Calculated properties

## CoAl (space group #221), He at a vacancy trap on the Co sublattice, He coordinated by 8 Al and 6 Co
PBEsol on rescaled r2SCAN geometries results
remark: not checked against measurements; run without spin, though r2SCAN would give the crystal moments
binding energy of interstitial helium to the vacancy excluding ZPE (positive for attraction): 3.51 eV
zero-point-corrected vacancy binding energy E_bind of interstitial He (ZPE from r2SCAN, positive when binding is favorable): 3.51 eV